Simulation summary

Task: estimate the DFT-r2SCAN result for a neutral Pu vacancy (V$_{Pu}$) in Pu$_{2}$O$_{2}$S (space group P$\bar{3}$m1) (30-atom cell, from the pure elements) (remark: doubtful: it includes the strain energy of another functional's geometry).
Answer: defect formation energy 4.55 eV

Q: What does SevenNet-l3i5 (machine-learned potential) give for a neutral Si interstitial in LaBSiO5 (space group P31) (24-atom cell, from the pure elements)?
A: The defect formation energy is 4.82 eV.

Q: What does rev-vdW-DF2 give for a neutral Se-on-Te antisite (Se$_{Te}$) in WSeTe (space group Pmmn) (24-atom cell, from the pure elements)?
A: The defect formation energy is -0.81 eV.

Q: What does DFT-r2SCAN give for a neutral Si vacancy (V$_{Si}$) (site 2 of 3) in Y$_{2}$Ir$_{3}$AuSi$_{4}$ (space group C222) (40-atom cell, from the pure elements)?
A: The defect formation energy is 2.23 eV.

Task: estimate the DFT-PBEsol result for a neutral Ti vacancy (V$_{Ti}$) (13-fold site) in Ti$_{6}$CoGa$_{2}$ (space group P$\bar{6}$2m) (27-atom cell, from the pure elements).
Answer: defect formation energy 2.65 eV

Q: What does BLYP give for a neutral Al vacancy (V$_{Al}$) in Zn$_{7}$Al (space group C2/m) (32-atom cell, Al-rich) (remark: doubtful)?
A: The defect formation energy is 0.60 eV.

Task: estimate the MACE-MPA-0 (machine-learned potential) result for a neutral Ir vacancy (V$_{Ir}$) (next to 12 Ir) in Ir$_{2}$Rh (space group P4/mmm) (54-atom cell, Ir-rich).
Answer: defect formation energy 1.92 eV

Task: estimate the r²SCAN+rVV10 result for a neutral Fe vacancy (V$_{Fe}$) in Ru$_{2}$FeAl (space group P4/mmm) (32-atom cell, from the pure elements).
Answer: defect formation energy 3.00 eV

Q: What does DFT-PBEsol give for a neutral Ta vacancy (V$_{Ta}$) in TiTaNb$_{6}$ (space group Amm2) (32-atom cell, from the pure elements)?
A: The defect formation energy is 2.61 eV.

Task: estimate the DFT (LDA) result for a neutral Al vacancy (V$_{Al}$) (site 3 of 5) in Ti$_{3}$CoAl$_{8}$ (space group P2/m) (24-atom cell, from the pure elements) (remark: doubtful: it includes the strain energy of another functional's geometry).
Answer: defect formation energy 2.18 eV

Q: What does optB88-vdW give for a neutral Sb vacancy (site 1 of 3) in Sr2PtNi3Sb4 (space group P-4m2) (30-atom cell, from the pure elements) (remark: doubtful: it includes the strain energy of another functional's geometry)?
A: The defect formation energy is 0.93 eV.

Task: estimate the DFT-r2SCAN result for a neutral Co vacancy (V$_{Co}$) in Ca$_{2}$CoNi$_{3}$P$_{4}$ (space group P$\bar{4}$m2) (40-atom cell, from the pure elements).
Answer: defect formation energy 0.94 eV

Q: What does DFT-HSE06 give for a neutral S vacancy (V$_{S}$) in La$_{2}$OS$_{2}$ (space group Ibam) (30-atom cell, from the pure elements) (remark: doubtful: it includes the strain energy of another functional's geometry)?
A: The defect formation energy is 4.15 eV.

Q: What does AM05 give for a neutral Rb vacancy (V$_{Rb}$) in Cs$_{3}$RbCu$_{2}$P$_{2}$ (space group Pm) (32-atom cell, from the pure elements) (remark: doubtful: it includes the strain energy of another functional's geometry)?
A: The defect formation energy is 0.84 eV.

Q: What does DFT-r2SCAN give for a neutral Hf vacancy (V$_{Hf}$) (site 1 of 2) in BaHf$_{4}$S$_{8}$ (space group R$\bar{3}$m) (26-atom cell, from the pure elements)?
A: The defect formation energy is 5.05 eV.

Q: What does WC give for a neutral Co-on-Sb antisite (Co$_{Sb}$) in CoSb$_{2}$O$_{6}$ (space group P$\bar{3}$1m) (27-atom cell, from the pure elements) (remark: not the ground state)?
A: The defect formation energy is 1.13 eV.